According to PBE0-D3(BJ)//ωB97X-D3(BJ), gaseous Ni(MeCp)H (name: hydrido(methylcyclopentadienyl)nickel) (remark: not checked against measurements) has an ionization energy without geometry relaxation of 8.03 eV, a first adiabatic ionization energy of 7.61 eV and a VDE (anion) of 1.40 eV.
At the ωB97M-V//ωB97X-D3(BJ) level, gaseous VH3 (name: vanadium trihydride) (remark: not checked against measurements; spin-contaminated) shows an ionization energy without geometry relaxation of 9.54 eV.
At the ωB97M-V//ωB97X-D3(BJ) level, gaseous PtOF (name: fluorooxoplatinum) (remark: not checked against measurements; a ground state's spin is unsure; spin-contaminated) shows an ionization energy without geometry relaxation of 11.17 eV.
According to r2SCAN-D4//ωB97X-D3(BJ), gaseous Zn(O2CH)2 (name: bis(formato)zinc) (remark: not checked against measurements) has an ionization energy without geometry relaxation of 10.48 eV, an adiabatic ionization energy (AIE) including structural rearrangement of the cation of 10.37 eV, an adiabatic electron affinity (anion optimises to a rearranged structure) of 0.85 eV and a vertical detachment energy of the rearranged anion of 2.41 eV.
At the B2GP-PLYP-D3(BJ)//ωB97X-D3(BJ) level, gaseous AlEtCl2 (name: dichloro(ethyl)aluminium) shows an ionization energy without geometry relaxation of 10.51 eV and a first adiabatic ionization energy of 9.49 eV.
According to r2SCAN-D4//ωB97X-D3(BJ), gaseous Mo(EtCp)(CO)2 (name: dicarbonyl(ethylcyclopentadienyl)molybdenum) has an ionization energy without geometry relaxation of 7.05 eV.
According to r2SCAN-D4//ωB97X-D3(BJ), gaseous Ni(OAc)2 (name: bis(acetato)nickel) (remark: not checked against measurements; a ground state's spin is unsure) has an ionization energy without geometry relaxation of 9.31 eV, a first adiabatic ionization energy of 8.24 eV, a vertical electron affinity (VEA) of 0.66 eV and an adiabatic electron affinity (EA_a) of 1.41 eV.
At the r2SCAN-D4//ωB97X-D3(BJ) level, gaseous Y(NH2) (name: amidoyttrium) (remark: not checked against measurements) shows an ionization energy without geometry relaxation of 5.66 eV and a first adiabatic ionization energy of 5.64 eV.
According to CCSD(T)//ωB97X-D3(BJ), gaseous CoFCl (name: chlorofluorocobalt) (remark: not checked against measurements) has an ionization energy without geometry relaxation of 11.07 eV and a first adiabatic ionization energy of 10.74 eV.
At the PBE0-D3(BJ)//ωB97X-D3(BJ) level, gaseous SeS (name: selenium monosulfide) (remark: not checked against measurements) shows an ionization energy without geometry relaxation of 9.31 eV, a first adiabatic ionization energy of 9.25 eV, a vertical electron affinity (VEA) of 1.59 eV and a VDE (anion) of 1.87 eV.
At the ωB97M-V//ωB97X-D3(BJ) level, gaseous GaH2(NH2) (name: amidodihydridogallium) shows an ionization energy without geometry relaxation of 9.80 eV.
At the r2SCAN-D4//ωB97X-D3(BJ) level, gaseous Rh(NO) (name: nitrosylrhodium) (remark: not checked against measurements; the double hybrid and the other functionals disagree) shows an ionization energy without geometry relaxation of 8.18 eV.
According to B2GP-PLYP-D3(BJ)//ωB97X-D3(BJ), gaseous SnEt (name: ethyltin) (remark: not checked against measurements) has an ionization energy without geometry relaxation of 6.67 eV, a first adiabatic ionization energy of 6.65 eV, a vertical electron affinity (VEA) of 0.85 eV, an adiabatic electron affinity (EA_a) of 0.89 eV and a VDE (anion) of 0.91 eV.
According to PBE0-D3(BJ)//ωB97X-D3(BJ), gaseous Zn(SMe) (name: (methanethiolato)zinc) (remark: not checked against measurements) has an ionization energy without geometry relaxation of 7.85 eV, a first adiabatic ionization energy of 7.79 eV, a vertical electron affinity (VEA) of 1.36 eV, an adiabatic electron affinity (EA_a) of 1.58 eV and a VDE (anion) of 1.82 eV.
At the ωB97M-V//ωB97X-D3(BJ) level, gaseous Zr(OEt)2 (name: diethoxozirconium) (remark: not checked against measurements; a ground state's spin is unsure; spin-contaminated) shows an ionization energy without geometry relaxation of 5.86 eV, a first adiabatic ionization energy of 5.67 eV, a vertical electron affinity (VEA) of 0.25 eV and an adiabatic electron affinity (EA_a) of 0.63 eV.
According to B2GP-PLYP-D3(BJ)//ωB97X-D3(BJ), gaseous MoCl5(NHtBu) (name: (tert-butylamido)pentachloromolybdenum) (remark: not checked against measurements; the neutral has a lower form) has an ionization energy without geometry relaxation of 9.91 eV and an adiabatic electron affinity for forming the anion as weakly bound fragments of 4.74 eV.
According to ωB97M-V//ωB97X-D3(BJ), gaseous Pt(OAc) (name: (acetato)platinum) (remark: not checked against measurements; spin-contaminated) has an ionization energy without geometry relaxation of 8.55 eV.
At the r2SCAN-D4//ωB97X-D3(BJ) level, gaseous CH2FBr (name: bromofluoromethane) (remark: this method's mean absolute error is over its lab check's limit) shows an ionization energy without geometry relaxation of 10.74 eV.
At the B2GP-PLYP-D3(BJ)//ωB97X-D3(BJ) level, gaseous Hacnac (name: 4-methylamino-3-penten-2-one) shows an ionization energy without geometry relaxation of 7.89 eV and a first adiabatic ionization energy of 7.65 eV.
At the r2SCAN-D4//ωB97X-D3(BJ) level, gaseous PhNMe2 (name: N,N-dimethylaniline) (remark: this method's mean absolute error is over its lab check's limit) shows an ionization energy without geometry relaxation of 7.11 eV.
According to r2SCAN-D4//ωB97X-D3(BJ), gaseous RhOBr (name: bromooxorhodium) (remark: not checked against measurements) has an ionization energy without geometry relaxation of 9.54 eV, a vertical electron affinity (VEA) of 2.36 eV, an adiabatic electron affinity (EA_a) of 2.78 eV and a VDE (anion) of 3.15 eV.
At the B2GP-PLYP-D3(BJ)//ωB97X-D3(BJ) level, gaseous GeBr2 (name: dibromogermylene) shows an ionization energy without geometry relaxation of 9.83 eV.
According to ωB97M-V//ωB97X-D3(BJ), gaseous ZnCl(NSi2H6) (name: chloro(disilylamido)zinc) (remark: not checked against measurements) has an ionization energy without geometry relaxation of 9.69 eV, a first adiabatic ionization energy of 9.16 eV, an adiabatic electron affinity (EA_a) of 1.03 eV and a VDE (anion) of 2.44 eV.
According to PBE0-D3(BJ)//ωB97X-D3(BJ), gaseous NbCl4(NCO) (name: tetrachloro(isocyanato)niobium) (remark: not checked against measurements) has an ionization energy without geometry relaxation of 10.71 eV, a first adiabatic ionization energy of 9.91 eV, a vertical electron affinity (VEA) of 2.78 eV, an adiabatic electron affinity (EA_a) of 3.13 eV and a VDE (anion) of 3.41 eV.
At the ωB97M-V//ωB97X-D3(BJ) level, gaseous SeOF2 (name: difluorooxoselenium) (remark: not checked against measurements) shows an ionization energy without geometry relaxation of 12.23 eV, a first adiabatic ionization energy of 11.79 eV, a vertical electron affinity (VEA) of 0.01 eV and a VDE (anion) of 3.77 eV.
According to CCSD(T)//ωB97X-D3(BJ), gaseous GeOI (name: iodooxogermanium) (remark: not checked against measurements) has an ionization energy without geometry relaxation of 9.53 eV, an adiabatic ionization energy (AIE) including structural rearrangement of the cation of 8.15 eV and an adiabatic electron affinity (EA_a) of 3.59 eV.
At the CCSD(T)//ωB97X-D3(BJ) level, gaseous SnH3(SH) (name: trihydrido(sulfanyl)tin) (remark: not checked against measurements) shows an ionization energy without geometry relaxation of 9.63 eV, a first adiabatic ionization energy of 9.29 eV, an adiabatic electron affinity (EA_a) of 0.26 eV and a VDE (anion) of 1.59 eV.
At the ωB97M-V//ωB97X-D3(BJ) level, gaseous GaCl(OMe) (name: chloro(methoxo)gallium) (remark: not checked against measurements) shows an ionization energy without geometry relaxation of 8.87 eV, a first adiabatic ionization energy of 7.77 eV, a vertical electron affinity (VEA) of 2.03 eV, an adiabatic electron affinity (EA_a) of 2.74 eV and a VDE (anion) of 3.34 eV.
At the PBE0-D3(BJ)//ωB97X-D3(BJ) level, gaseous ReO2Me (name: methyldioxorhenium) shows an ionization energy without geometry relaxation of 9.15 eV.
At the B2GP-PLYP-D3(BJ)//ωB97X-D3(BJ) level, gaseous Zr(MeCp)2 (name: bis(methylcyclopentadienyl)zirconium) (remark: not checked against measurements) shows an ionization energy without geometry relaxation of 5.10 eV, a first adiabatic ionization energy of 4.99 eV, a vertical electron affinity (VEA) of 0.26 eV, an adiabatic electron affinity (EA_a) of 0.36 eV and a VDE (anion) of 0.31 eV.
At the B2GP-PLYP-D3(BJ)//ωB97X-D3(BJ) level, gaseous GeFI3 (name: fluorotriiodogermane) shows an ionization energy without geometry relaxation of 9.73 eV.
At the CCSD(T)//ωB97X-D3(BJ) level, gaseous CCl2Br (name: bromodichloromethyl radical) (remark: not checked against measurements) shows an ionization energy without geometry relaxation of 8.36 eV, a vertical electron affinity (VEA) of 0.87 eV, an adiabatic electron affinity (EA_a) of 2.19 eV and a VDE (anion) of 3.20 eV.